Computed values

According to GGA-PBE, a 2D sheet of MoSeTe (+3% biaxial strain in its plane) has an energy relative to the unstrained cell of 20.18 meV/atom and a mean in-plane stress, positive in tension of 3.108 N/m.
At the LDA level, orthorhombic SnSi₅Ge₆ (Pmm2) shows a volume of 21.6 Å³ per atom.
At the GGA-PBE level, tetragonal LaY₃Co₄Si₄ (lanthanum yttrium cobalt silicide) (P4mm) shows a volume of 18.2 Å³ per atom.
At the r²SCAN+rVV10 level, tetragonal germanium monoxide (GeO) (P4/nmm) (at 0.5 GPa) shows a lowest optical phonon at the zone centre (negative if imaginary) of 129.6 cm⁻¹.
According to HSE06@PBE, orthorhombic SrAl₂ZrO₆ (strontium aluminum zirconium oxide) (Imm2) (+1.6% biaxial strain in the (001) plane, other dimensions held) has a calculated band gap of 5.49 eV.
At the GGA-PBEsol level, rhombohedral AlIn₃NSb₃ (R3m) (-1.2% biaxial strain in the (0001) plane) shows a strain normal to the (0001) plane of 0.878 %.
According to LDA, monoclinic Bi₃SbS₂Te₄ (Cm) has a shortest distance from S to its first shell of neighbours of 2.589 Å and a longest distance from S to its first shell of neighbours of 3.175 Å.
According to GGA-PBE, trigonal Ga₃As₂Sb (P3m1) has a lattice constant a of 4.180 Å, a lattice constant c of 10.24 Å, a density of 5.151 g/cm³ and a mean distance to the nearest neighbour of 2.519 Å.
According to PET-OMAD-S (machine-learned potential), tetragonal SrCd₂PAs (P4mm) has an elastic constant C11 of 88.45 GPa, an elastic constant C12 of 14.92 GPa, an elastic constant C13 of 28.88 GPa, an elastic constant C33 of 64.57 GPa and an elastic constant C44 of -3.67 GPa.
According to MACE-MPA-0 (machine-learned potential), monoclinic Zn₂HfSnO₆ (zinc hafnium tin oxide) (P2₁/c) has a bulk modulus of 177 GPa.
According to GGA-PBE, a 2D sheet of antimony telluride (Sb₂Te₃) (+2% biaxial strain in its plane) has a calculated smallest direct gap of 0.856 eV.
According to GGA-PBE, cubic intermetallic PtZnAl (F-43m) has a density of states within about 0.2 eV of the Fermi level of 0.404 states/eV per atom and a mean Fermi velocity of 9.590 10⁵ m/s.
According to Stillinger-Weber (force field), orthorhombic Zn₅SSe₃Te (Imm2) (+3% biaxial strain in the (001) plane) has an energy relative to the unstrained cell of 14.56 meV/atom and a mean in-plane stress, positive in tension of 3.228 GPa.
At the PET-MAD-S 1.6 (machine-learned potential) level, monoclinic TiWN (titanium tungsten nitride) (Cm) shows an energy of formation of -0.93 eV per atom.
According to PBE+D3(BJ), trigonal In₃GaSe₃S (P3m1) has an energy of formation of -0.51 eV per atom.
At the MACE-MPA-0 (machine-learned potential) level, tetragonal Hf₃Zr₂O₁₀ (hafnium zirconium oxide) (I4/mmm) (-1.5% biaxial strain in the (001) plane) shows a volume of 10.8 Å³ per atom.
According to revTPSS, cubic Hf₃SnO₈ (hafnium tin oxide) (P-43m) has a calculated smallest direct gap of 3.886 eV.
According to HSE06@PBE, InGaAlP3 (P3m1) (-3% biaxial strain in the (0001) plane) has a calculated band gap of 1.72 eV.
At the GGA-PBE level, monoclinic Ga₂AlN₃ (gallium aluminum nitride) (Cc) (-3% biaxial strain in the (001) plane) shows a longest distance from Al to its first shell of neighbours of 1.900 Å and a strain normal to the (001) plane of 1.218 %.
According to GGA-PBEsol, tetragonal CeZnCuO₄ (cerium zinc copper oxide) (I4mm) has a density of states within about 0.2 eV of the Fermi level of 0.163 states/eV per atom.
According to LDA, tetragonal SrMnCoAs₂ (strontium manganese cobalt arsenide) (I-4m2) (-0.8% biaxial strain in the (001) plane) has a density of states within about 0.2 eV of the Fermi level of 0.836 states/eV per atom, a spin polarisation near the Fermi level of -40.36 % and a largest spin moment on one atom of 1.442 μB.
According to GGA-PBEsol, TlInS2-II (R-3m) (+2.25% shear strain between [0001] and [11-20]) (remark: without LO-TO splitting) has a top optical phonon of 270 cm⁻¹.
At the PBE+D3(BJ) level, W3MoS6Se2 (Imm2) shows an energy of formation of -0.86 eV per atom.
At the GGA-PBEsol level, a 2D sheet of SbInSe₂Te (remark: doubtful) shows an ionization potential of 5.08 eV.